Computed values

## tetragonal ordered Mg$_{0.5}$Cd$_{0.5}$Te in P-4m2, No. 115
DFT-PBEsol results
long-wavelength index of refraction (isotropic average): 2.641

## trigonal ordered Sc$_{0.5}$In$_{0.5}$N in P3m1, No. 156
DFT-PBEsol results
long-wavelength index of refraction (isotropic average): 2.629

## tetragonal ordered AlP$_{0.5}$As$_{0.5}$ in I-42d, No. 122
DFT-PBEsol results
long-wavelength index of refraction (isotropic average): 2.988

## tetragonal MgZn$_{2}$SSe$_{2}$ in I-4m2, No. 119
DFT-PBEsol results
long-wavelength index of refraction (isotropic average): 2.452

## Al4P3As in P-4m2
DFT-PBEsol results
long-wavelength index of refraction (isotropic average): 2.939

## rhombohedral Sr₂AsBr in R3̄m
DFT-PBEsol results
long-wavelength index of refraction (isotropic average): 2.469

## trigonal CdBeSSe in P3m1, No. 156
DFT-PBEsol results
long-wavelength index of refraction (isotropic average): 2.498